Al<sub>4</sub>NSb<sub>3</sub> (space group I-42m, No. 121) (+3% uniaxial strain parallel to [110]) was studied in r2SCAN, where its mean transverse strain equals -0.831 %.